DFT results

formula  space group  system  functional  remark  activation energy for migration in three dimensions [eV]  peak energy of the highest impurity–vacancy exchange step, measured from the most strongly bound impurity–vacancy pair [eV]
NiAl  Pm-3m  vacancy-mediated Zr diffusion, occupying the Al lattice site, associated with a missing Al atom  optB86b-vdW on r2SCAN geometries  not checked against measurements; an upper bound; activation energies built on it missed their lab check  1.99  1.04